* bare W(110) surface, reaction HfCl4 → HfCl3* + Cl* at a full inhibitor layer of (3-aminopropyl)triethoxysilane (bound by APTES → SiC7H18NO2* + C2H5O*; 1.3 per nm²), less one molecule per cell,, at a gas pressure of 10 Pa, in a 1.48 nm² simulation cell: transition-state theory on optB88-vdW//r2SCAN+rVV10 (remark: not checked against measurements; with estimated vibrations) Arrhenius activation energy for reaction from the adsorbed state (250 °C) 0.24 eV, log10[k(250 °C)/s⁻¹] for the adsorbed precursor state reacting 10.8, log10(k_rev/s⁻¹) at 250 °C 12.3, lg(rf / s⁻¹) per site, reverse reaction excluded, T = 250 °C 4.1
* bare NiSi(010), in the setting Pnma, whose b is the shortest axis versus amorphous Si3N4 with 4.3 NH2 and 4.3 NH per nm², initial uptake of MoF6 with no inhibitor, precursor at 10 Pa: transition-state theory on rev-vdW-DF2//r2SCAN+rVV10 (no better than guessing on published processes) (remark: this method missed its lab check on sticking probabilities; first steps on ideal surfaces, not a film's selectivity; one patch of a glass that a learned potential made; the slab has a lower form; this approach missed its lab check on selectivity; uptake on NiSi(010) may be too high) log₁₀ of the uptake selectivity ratio, NiSi(010) over Si3N4, at 250 °C 2.2, log₁₀ of the uptake selectivity ratio, NiSi(010) over Si3N4, at 400 °C 2.9